{"formula": "reaction Ir(MeCp)(chd)* → Ir(cyclo[C(CH2)CHCHCHCH])(chd)* + H* on Ir(211) precovered with 7.7 NH per nm²", "case": "1.82 nm² cell, chd: 1,3-cyclohexadiene", "xc": "rev-vdW-DF2", "remark": "this method missed its lab check on clean surfaces' barriers; an adsorbate's ring lies on the surface, and has nearly left its metal", "energy barrier for the surface reaction from the adsorbed initial state [eV]": 0.98}
{"formula": "reaction Rh(Me-amd)(CO)2* → Rh(CO)2* + Me-amd* on Rh(111) precovered with 10.2 O per nm²", "case": "1.57 nm² cell, Me-amd: N,N'-dimethylacetamidinate", "xc": "optB88-vdW//rev-vdW-DF2", "remark": "the same calculation in rev-vdW-DF2 missed its lab check on clean surfaces' barriers; DFT didn't follow the whole path", "energy barrier for the surface reaction from the adsorbed initial state [eV]": 1.04, "transition-state level on the energy profile, with the gas-phase reactant as zero [eV]": -0.91}
{"formula": "HCOOH* → COOH* + H* on Ru(0001) precovered with 1.3 dmbd nm⁻²", "case": "1.59 nm² cell, dmbd: 2,3-dimethylbutadiene", "xc": "rev-vdW-DF2", "remark": "this method missed its lab check on clean surfaces' barriers", "energy barrier for the surface reaction from the adsorbed initial state [eV]": 0.28, "reverse activation barrier from the separately adsorbed products [eV]": 1.23}
{"formula": "the reaction MoOCl3* → MoOCl2* + Cl* on Mo(110) precovered with 10.7 O per nm²", "case": "1.12 nm² cell", "xc": "RPBE//rev-vdW-DF2", "remark": "the layer rearranges into a higher form than its reference, and a lower one may exist; an adsorbed state may be short-lived; it may split as it lands; a ligand has nearly left the adsorbed molecule; the layer has a lower arrangement that the search missed", "energy barrier for the surface reaction from the adsorbed initial state [eV]": 0.19}